crystal; space group; theory; remark; result
simple cubic Sn; -; LDA (VWN); doubtful; average band velocity magnitude at EF 13.16 10⁵ m/s
H8NC3Cl; P21/c; r2SCAN meta-GGA; -; directional harmonic mean hole mass ⟨1/mh*⟩⁻¹ 3.381 m_e